crystal  space group  case  theory  lifetime of electrons at 2 eV by G0W0 [fs]  inelastic mean free path of electrons at 2 eV by G0W0 [nm]  lifetime of holes at 2 eV by G0W0 [fs]  inelastic mean free path of holes at 2 eV by G0W0 [nm]  inelastic mean free path of electrons at 5 eV by G0W0 [nm]
trigonal GaPd3Lu2  #164  start: r²SCAN  G₀W₀@r2SCAN  7.3  3.21  6.7  3.2  0.9